Computed values

MnCoN2 (manganese cobalt nitride) [#115], (1+1) SL | SevenNet-0 (machine-learned potential) | G_H: 28.84 GPa | polycrystalline Young's modulus (Hill): 83.21 GPa | Poisson's ratio (Hill): 0.443 | longitudinal wave speed c_L in a polycrystal: 6.795 km/s | speed of sound (shear waves, polycrystal): 2.179 km/s | Debye temperature (elastic): 346.3 K